Calculations on monoclinic RuIrSb$_5$Te (C2/m, #12) (temperature: 300, grain: 50) with Boltzmann equation in PET-MAD, on a structure that the potential relaxed and DFT didn't (remark: without scattering by electrons) yield an average lattice thermal conductivity at room temperature from the Boltzmann transport equation with a machine-learned potential of 11.51 W/m-K, a BTE-calculated κ$_{latt}$ in the direction of easiest heat flow at room temperature (ML interatomic potential) of 12.31 W/m-K, a lowest directional lattice thermal conductivity at room temperature from the Boltzmann transport equation with a machine-learning interatomic potential of 10.70 W/m-K, a lattice thermal conductivity anisotropy ratio κ$_{max}$/κ$_{min}$ at room temperature (BTE, machine-learned potential) of 1.15, a directionally averaged lattice thermal conductivity κ$_L$ of the isotopically pure crystal at room temperature from the phonon BTE with an ML potential of 11.66 W/m-K and an a-axis lattice thermal conductivity at room temperature (BTE, machine-learned potential) of 11.27 W/m-K.

With anisotropic Eliashberg theory in r2SCAN, we obtain for tetragonal Sc$_4$O$_5$ (I4/m, #87) (spin-orbit: if heavy) a superconducting transition temperature from anisotropic Eliashberg theory in r2SCAN, including any correction for spin-orbit coupling of 2.4 K.